Computed values

Within HSE, alpha-magnesium sesquicarbide (at 3 GPa) (remark: doubtful) is found to have a hole mass (harmonic mean over directions) of 1.167 m_e. SrTa$_{4}$O$_{11}$ (space group P6$_{3}$22) (+2% uniaxial strain along [1-100]) was studied in r²SCAN (remark: doubtful), where its hole mass (harmonic mean over directions) equals 1.626 m_e. Within AM05, Cs3K2AgSb2 (space group R-3m) (-3.6% biaxial strain in the (10-10) plane, other dimensions held) is found to have a hole mass (harmonic mean over directions) of 1.065 m_e. PbAgTeF (space group P4/nmm) was studied in SOGGA, where its hole mass (harmonic mean over directions) equals 0.493 m_e, its shear modulus (Hill average) equals 22.77 GPa, its Young's modulus (Hill average) equals 60.83 GPa, its elastic constant C11 equals 98.74 GPa and its elastic constant C12 equals 50.06 GPa. AgC2N3 (space group Pnma) (+3% biaxial strain in the (001) plane, other dimensions held) was studied in GGA-PBEsol (remark: doubtful), where its hole mass (harmonic mean over directions) equals 1.155 m_e. Within TASK, YHfNO$_{2}$ (space group I2$_{1}$2$_{1}$2$_{1}$) is found to have a hole mass (harmonic mean over directions) of 0.999 m_e. NaGaS$_{2}$ (space group I-42d) was studied in TASK, where its hole mass (harmonic mean over directions) equals 0.825 m_e. Within DFT-LDA, Ti$_{3}$Br$_{2}$Cl$_{4}$ (space group P3m1) is found to have a hole mass (harmonic mean over directions) of 0.902 m_e. Within GGA-PBEsol, PbCd$_{3}$S$_{4}$ (space group Pm) is found to have a hole mass (harmonic mean over directions) of 0.843 m_e. Within SG4, CaH4O2Br2 (space group C2/m) is found to have a hole mass (harmonic mean over directions) of 1.631 m_e. Within r²SCAN+D3(BJ), C$_{6}$H$_{6}$N$_{2}$OSe$_{2}$ (space group P2$_{1}$) (on the lattice of C6H6N2OS2) is found to have a hole mass (harmonic mean over directions) of 1.970 m_e. Sr$_{2}$CoZnO$_{2}$S$_{2}$ (space group P3m1) was studied in r²SCAN (remark: doubtful), where its hole mass (harmonic mean over directions) equals 0.667 m_e. Y$_{2}$SeO$_{6}$ (space group I-42m) (-2% biaxial strain in the (110) plane) was studied in AM05 (remark: doubtful), where its hole mass (harmonic mean over directions) equals 1.862 m_e. Ba$_{2}$BiTaO$_{6}$ (space group C2/m) (-4.5% uniaxial strain along [010]) was studied in r²SCAN, where its hole mass (harmonic mean over directions) equals 0.418 m_e, its energy relative to the unstrained cell equals 17.32 meV/atom and its uniaxial stress, positive in tension equals -7.687 GPa. Within vdW-DF2, Ca$_{4}$SnSiO$_{8}$ (space group Cmmm) (remark: doubtful) is found to have a hole mass (harmonic mean over directions) of 1.462 m_e. BaSr3O3 (space group Imm2) was studied in r²SCAN, where its hole mass (harmonic mean over directions) equals 0.591 m_e. RbCrTe2O8 (space group P-3) was studied in GGA-PBEsol (remark: doubtful: the gap is so narrow that the bands may be inverted), where its hole mass (harmonic mean over directions) equals 7.717 m_e. Within PBEsol+D3, C$_{6}$N$_{6}$O$_{3}$ (space group P2$_{1}$) (+2.25% biaxial strain in the (001) plane) (remark: doubtful) is found to have a hole mass (harmonic mean over directions) of 4.808 m_e. Within DFT-LDA, CsRbH2 (space group P4/mmm) is found to have a hole mass (harmonic mean over directions) of 0.400 m_e. CdZn$_{4}$SeTe$_{4}$ (space group Imm2) was studied in SG4, where its hole mass (harmonic mean over directions) equals 0.195 m_e, its shear modulus (Hill average) equals 21.19 GPa, its Young's modulus (Hill average) equals 55.80 GPa, its Poisson's ratio (Hill average) equals 0.317 and its longitudinal speed of sound in a polycrystal equals 3.710 km/s. C$_{14}$H$_{12}$O$_{8}$S$_{4}$ (space group P-1) (+1% uniaxial strain along [001]) was studied in r²SCAN+D4, where its hole mass (harmonic mean over directions) equals 2.243 m_e. Rb$_{2}$TiWN$_{4}$ (space group I-4) (-1% biaxial strain in the (001) plane) was studied in r²SCAN, where its hole mass (harmonic mean over directions) equals 0.704 m_e, its energy relative to the unstrained cell equals 1.160 meV/atom and its mean in-plane stress, positive in tension equals -1.013 GPa. Mo$_{2}$O$_{2}$ICl$_{7}$ (space group P1) (at 0.5 GPa) was studied in r²SCAN+rVV10 (remark: doubtful), where its hole mass (harmonic mean over directions) equals 2.741 m_e. Within LAK, Mg6Te5Se (space group C2/m) (remark: doubtful) is found to have a hole mass (harmonic mean over directions) of 0.589 m_e. C$_{3}$Si$_{3}$N$_{8}$ (space group P-6) was studied in GGA-PBEsol, where its hole mass (harmonic mean over directions) equals 1.207 m_e, its shear modulus (Hill average) equals 162.5 GPa, its Young's modulus (Hill average) equals 406.9 GPa, its elastic constant C11 equals 539.0 GPa and its elastic constant C12 equals 220.3 GPa. Within GGA-PBEsol, K$_{2}$Ag$_{2}$TiS$_{4}$ (space group P1) (remark: doubtful: the gap is so narrow that the bands may be inverted) is found to have a hole mass (harmonic mean over directions) of 1.173 m_e. Within DFT-LDA, hafnium germanate (space group Cmmm) is found to have a hole mass (harmonic mean over directions) of 1.652 m_e. Within PBEsol+D3(BJ), C10H6Cl2N2S2 (space group P-1) (at 3 GPa) is found to have a hole mass (harmonic mean over directions) of 3.210 m_e. SnZnSeTe (space group P2$_{1}$/m) was studied in r²SCAN+rVV10, where its hole mass (harmonic mean over directions) equals 0.474 m_e. Mg3TeSe2 (space group Immm) was studied in WC, where its hole mass (harmonic mean over directions) equals 0.464 m_e. Within r²SCAN, Cs$_{4}$Au$_{2}$PBi (space group Amm2) is found to have a hole mass (harmonic mean over directions) of 1.059 m_e and a median energy of the optical transitions of 3.359 eV. Within r²SCAN, Ag$_{2}$SbInTe$_{4}$ (space group C2) (on the lattice of Ag2SbGaTe4) is found to have a hole mass (harmonic mean over directions) of 0.620 m_e.